Simulation summary

SrCa2YPt in P4/mmm, neutral Sr vacancy, 30-atom cell, from the pure elements by vdW-DF2 (remark: doubtful: it includes the strain energy of another functional's geometry) => formation energy 0.74 eV
Ti2Nb2CN3 in P4/mmm, neutral antisite Nb on the Ti sublattice (Nb_Ti) (next to 6 N), 32-atom cell, μi = μi(pure element) by PBEsol => formation energy 1.44 eV